Calculations on a (100)-oriented NaBTiO4 surface (I-4) (12.3 Å thin film) with PBEsol yield a surface energy of 1.8 J/m². Calculations on the (010) surface of HgZnSe2 (Cm) (4.1 Å film) with HSE06 yield a surface energy of 0.2 J/m².